First-principles data

At the r2SCAN level, Ir3Ti2Zr3 (No. 193) (remark: the magnetic order is undecided) shows a maximum local magnetic moment of 0.24 μ_B, a net magnetization of 0.00 T, a spin polarization ratio at the Fermi energy (absolute value) of 0.0 % and an energy advantage of parallel spin alignment over the best alternative arrangement of -3 meV per magnetic atom.